DFT results

Calculations on TlMnZrF7 in Cmcm with r²SCAN+U and HSE06 yield a strongest IR peak position of 483 cm⁻¹, an intensity of the strongest IR band of 725 km/mol, a total IR intensity of 3307 km/mol and a wavenumber of the highest-lying longitudinal polar phonon of 590 cm⁻¹.
With r²SCAN+rVV10 and r²SCAN, we obtain for SeO2 in P4_2/mbc a strongest IR peak position of 504 cm⁻¹, an intensity of the strongest IR band of 581 km/mol, a total IR intensity of 2320 km/mol and a wavenumber of the highest-lying longitudinal polar phonon of 945 cm⁻¹.
With r2SCAN meta-GGA, we obtain for NaTa3O8 in Ibam a strongest IR peak position of 544 cm⁻¹, an intensity of the strongest IR band of 2549 km/mol, a total IR intensity of 16331 km/mol and a wavenumber of the highest-lying longitudinal polar phonon of 862 cm⁻¹.
Calculations on CdAlSbSe in R3m with r²SCAN+rVV10 and r²SCAN yield a strongest IR peak position of 324 cm⁻¹, an intensity of the strongest IR band of 377 km/mol, a total IR intensity of 909 km/mol and a wavenumber of the highest-lying longitudinal polar phonon of 366 cm⁻¹.
Calculations on Hg2Ni2OF6 in Fd-3m with r²SCAN+U and HSE06 yield a strongest IR peak position of 330 cm⁻¹, an intensity of the strongest IR band of 1066 km/mol, a total IR intensity of 2603 km/mol and a wavenumber of the highest-lying longitudinal polar phonon of 511 cm⁻¹.
Calculations on Al9CrO12(BO3)2 in P1 with r²SCAN+U and HSE06 yield a strongest IR peak position of 1278 cm⁻¹, an intensity of the strongest IR band of 1495 km/mol, a total IR intensity of 23697 km/mol and a wavenumber of the highest-lying longitudinal polar phonon of 1433 cm⁻¹.
Calculations on InVSe3 in P21/m with r²SCAN and PBEsol+U yield a strongest IR peak position of 238 cm⁻¹, an intensity of the strongest IR band of 135 km/mol, a total IR intensity of 602 km/mol and a wavenumber of the highest-lying longitudinal polar phonon of 300 cm⁻¹.
With r2SCAN meta-GGA, we obtain for NaInSe2 in R-3m a strongest IR peak position of 132 cm⁻¹, an intensity of the strongest IR band of 658 km/mol, a total IR intensity of 989 km/mol and a wavenumber of the highest-lying longitudinal polar phonon of 223 cm⁻¹.
With r²SCAN+U and HSE06, we obtain for Co3FeS4 in P-43m a strongest IR peak position of 263 cm⁻¹, an intensity of the strongest IR band of 521 km/mol, a total IR intensity of 1417 km/mol and a wavenumber of the highest-lying longitudinal polar phonon of 373 cm⁻¹.
Calculations on GeS2 in I-42d with r2SCAN meta-GGA yield a strongest IR peak position of 372 cm⁻¹, an intensity of the strongest IR band of 551 km/mol, a total IR intensity of 912 km/mol and a wavenumber of the highest-lying longitudinal polar phonon of 420 cm⁻¹.
With r²SCAN+U and HSE06, we obtain for honeycomb layered Na3Co2SbO6 a strongest IR peak position of 379 cm⁻¹, an intensity of the strongest IR band of 1254 km/mol, a total IR intensity of 5353 km/mol and a wavenumber of the highest-lying longitudinal polar phonon of 640 cm⁻¹.
With r²SCAN+U and HSE06, we obtain for α-CaCr2O4 a strongest IR peak position of 471 cm⁻¹, an intensity of the strongest IR band of 1578 km/mol, a total IR intensity of 4806 km/mol and a wavenumber of the highest-lying longitudinal polar phonon of 717 cm⁻¹.
Calculations on RbGe3NbO9 in P-6c2 with r2SCAN meta-GGA yield a strongest IR peak position of 716 cm⁻¹, an intensity of the strongest IR band of 4123 km/mol, a total IR intensity of 13499 km/mol and a wavenumber of the highest-lying longitudinal polar phonon of 926 cm⁻¹.
Calculations on CuGaTeSe in I2_12_12_1 with r²SCAN+rVV10 and r²SCAN yield a strongest IR peak position of 221 cm⁻¹, an intensity of the strongest IR band of 142 km/mol, a total IR intensity of 540 km/mol and a wavenumber of the highest-lying longitudinal polar phonon of 240 cm⁻¹.
With r²SCAN+rVV10 and HSE06, we obtain for Cs2CoSe2 in Ibam a strongest IR peak position of 210 cm⁻¹, an intensity of the strongest IR band of 255 km/mol, a total IR intensity of 521 km/mol and a wavenumber of the highest-lying longitudinal polar phonon of 246 cm⁻¹.
Calculations on MnFe2F8 in I-42m with r²SCAN+U and HSE06 yield a strongest IR peak position of 509 cm⁻¹, an intensity of the strongest IR band of 1175 km/mol, a total IR intensity of 4071 km/mol and a wavenumber of the highest-lying longitudinal polar phonon of 634 cm⁻¹.
Calculations on C7H7ClCoN2O4 in C2/c with r²SCAN+rVV10 and HSE06 yield a strongest IR peak position of 1629 cm⁻¹, an intensity of the strongest IR band of 2658 km/mol, a total IR intensity of 6285 km/mol and a wavenumber of the highest-lying longitudinal polar phonon of 3273 cm⁻¹.
With r²SCAN+rVV10 and HSE06, we obtain for AgSeO3 in C2/m a strongest IR peak position of 601 cm⁻¹, an intensity of the strongest IR band of 1035 km/mol, a total IR intensity of 2811 km/mol and a wavenumber of the highest-lying longitudinal polar phonon of 821 cm⁻¹.
Calculations on Y2MnF8 in C2/m with r²SCAN+U and HSE06 yield a strongest IR peak position of 231 cm⁻¹, an intensity of the strongest IR band of 951 km/mol, a total IR intensity of 3259 km/mol and a wavenumber of the highest-lying longitudinal polar phonon of 530 cm⁻¹.
Calculations on Ca2BN2H in Pnma with r2SCAN meta-GGA yield a strongest IR peak position of 1752 cm⁻¹, an intensity of the strongest IR band of 1369 km/mol, a total IR intensity of 6669 km/mol and a wavenumber of the highest-lying longitudinal polar phonon of 1811 cm⁻¹.
Calculations on MgAs2 in I4122 with r2SCAN meta-GGA yield a strongest IR peak position of 280 cm⁻¹, an intensity of the strongest IR band of 329 km/mol, a total IR intensity of 714 km/mol and a wavenumber of the highest-lying longitudinal polar phonon of 317 cm⁻¹.
With r2SCAN meta-GGA, we obtain for TiGeO4 in Cmmm a strongest IR peak position of 293 cm⁻¹, an intensity of the strongest IR band of 2163 km/mol, a total IR intensity of 8971 km/mol and a wavenumber of the highest-lying longitudinal polar phonon of 813 cm⁻¹.
Calculations on Mg14FeVO16 in Pmmm with r²SCAN+U and HSE06 yield a strongest IR peak position of 379 cm⁻¹, an intensity of the strongest IR band of 5391 km/mol, a total IR intensity of 19164 km/mol and a wavenumber of the highest-lying longitudinal polar phonon of 710 cm⁻¹.
Calculations on BiHfTaO6 in P-31c with r2SCAN meta-GGA yield a strongest IR peak position of 233 cm⁻¹, an intensity of the strongest IR band of 2902 km/mol, a total IR intensity of 13321 km/mol and a wavenumber of the highest-lying longitudinal polar phonon of 676 cm⁻¹.
Calculations on CaMn(BO3)2 in R-3 with r²SCAN+U and HSE06 yield a strongest IR peak position of 1202 cm⁻¹, an intensity of the strongest IR band of 7483 km/mol, a total IR intensity of 11466 km/mol and a wavenumber of the highest-lying longitudinal polar phonon of 1384 cm⁻¹.
With r²SCAN+rVV10 and r²SCAN, we obtain for RbLuSe2 in R-3m a strongest IR peak position of 129 cm⁻¹, an intensity of the strongest IR band of 548 km/mol, a total IR intensity of 684 km/mol and a wavenumber of the highest-lying longitudinal polar phonon of 204 cm⁻¹.
Calculations on BaSrZn2O2Te2 in P3m1 with r2SCAN meta-GGA yield a strongest IR peak position of 521 cm⁻¹, an intensity of the strongest IR band of 1065 km/mol, a total IR intensity of 3357 km/mol and a wavenumber of the highest-lying longitudinal polar phonon of 584 cm⁻¹.
With r²SCAN+rVV10 and r²SCAN, we obtain for GaTe in R3m a strongest IR peak position of 181 cm⁻¹, an intensity of the strongest IR band of 184 km/mol, a total IR intensity of 201 km/mol and a wavenumber of the highest-lying longitudinal polar phonon of 287 cm⁻¹.
Calculations on Ag2MgSiTe4 in I-42m with r²SCAN+rVV10 and r²SCAN yield a strongest IR peak position of 227 cm⁻¹, an intensity of the strongest IR band of 665 km/mol, a total IR intensity of 1515 km/mol and a wavenumber of the highest-lying longitudinal polar phonon of 366 cm⁻¹.
With r²SCAN+rVV10 and r²SCAN, we obtain for BaCu2SiSe3S in P1 a strongest IR peak position of 393 cm⁻¹, an intensity of the strongest IR band of 402 km/mol, a total IR intensity of 1729 km/mol and a wavenumber of the highest-lying longitudinal polar phonon of 518 cm⁻¹.
With r²SCAN+U+rVV10 and HSE06, we obtain for FeCl2 in C2/m a strongest IR peak position of 194 cm⁻¹, an intensity of the strongest IR band of 208 km/mol, a total IR intensity of 436 km/mol and a wavenumber of the highest-lying longitudinal polar phonon of 302 cm⁻¹.
With r²SCAN+rVV10 and r²SCAN, we obtain for Mg2AuInSe4 in I-42m a strongest IR peak position of 287 cm⁻¹, an intensity of the strongest IR band of 517 km/mol, a total IR intensity of 1776 km/mol and a wavenumber of the highest-lying longitudinal polar phonon of 316 cm⁻¹.